## CrB-type LaGa [Cmcm], (010) surface, ending in La over Ga
r²SCAN results
surface energy γ: 0.55 J m-2

## Sr3GeN3(01-12) surface [R-3], top layer Sr, then N, from the bulk band edges
r²SCAN results
ionisation energy: 2.91 eV

## perovskite KNiF3 [Pm-3m], (210) surface, ending in KF over NiF2, from the bulk band edges
HSE06 results
ionisation energy: 6.96 eV

## 4H-SiC, pair made of N on the C site and an interstitial N atom
r²SCAN results
remark: N_i can rearrange into a lower defect
binding energy of the complex (> 0 is attractive) for N_C⁺¹ + N_i⁺¹ -> (N_C–N_i)⁺²: -0.26 eV
binding energy of the complex (> 0 is attractive) for N_C⁺¹ + N_i⁰ -> (N_C–N_i)⁺¹: 0.24 eV
binding energy of the complex (> 0 is attractive) for N_C⁺¹ + N_i⁻¹ -> (N_C–N_i)⁰: 1.51 eV

## ordered AgCd0.5Zn1.5GaS4 [P1], F on the S site, 1a position with (x, y, z) = (0.85, 0.82, 0.74)
HSE06 results
(+1/-1) transition level above the valence band: 2.19 eV
(+1/-1) transition level below the conduction band: 0.47 eV

## ScAlTeO6 [P-31c], Fe on the Sc site, at the defect's most favorable μ limit
r2SCAN with HSE06 band edges results
formation energy (charge +3, Fermi level at VBM): 0.34 eV
formation energy (charge +2, Fermi level at VBM): -0.49 eV
formation energy (charge 0, Fermi level at VBM): 0.74 eV
formation energy (charge -1, Fermi level at VBM): 4.16 eV
formation energy (charge -3, Fermi level at VBM): 13.10 eV

## ordered Ba0.5Ca0.5O [Pnma], O interstitial, at the defect's most favorable μ limit
r2SCAN with HSE06 band edges results
remark: further charges may be stable
formation energy (charge 0, Fermi level at VBM): 1.23 eV
formation energy (charge -1, Fermi level at VBM): 3.29 eV
formation energy (charge -2, Fermi level at VBM): 5.23 eV

## CaMnO3(001) surface [Pnma], top layer 2 O, then O
r2SCAN+U results
Δz of surface O (positive away from the slab center): -0.15 Å